Calculated properties

DFT (r2SCAN) gives the 237Np Mössbauer spectrum of NpIrSn (Amm2) a mean isomer shift against NpAl2 of 2 mm/s. DFT (r2SCAN) predicts that the 237Np Mössbauer spectrum of LiNpO$_{6}$P (P$\bar{1}$, #2) has a mean isomer shift against NpAl2 of -50 mm/s.